Computed values

PBEsol on rescaled r2SCAN geometries gives F trapped at a vacancy of Si in Pd2Si (P-62m) (the lowest of the inequivalent Si sites, F next to 1 Si, host Si displaced off the lattice sites) (remark: not checked against measurements) a binding energy of interstitial F to the vacancy (positive if they attract, without zero-point energy) of 0.87 eV and a binding energy of interstitial F to the vacancy (positive if they attract, with zero-point energy from r2SCAN) of 0.87 eV.
RPBE on rescaled r2SCAN geometries gives F trapped at a vacancy of Ru in RuAl (Pm-3m) (F coordinated by 2 Al and 2 Ru) (remark: not checked against measurements) a binding energy of interstitial F to the vacancy (positive if they attract, without zero-point energy) of 2.94 eV and a binding energy of interstitial F to the vacancy (positive if they attract, with zero-point energy from r2SCAN) of 2.96 eV.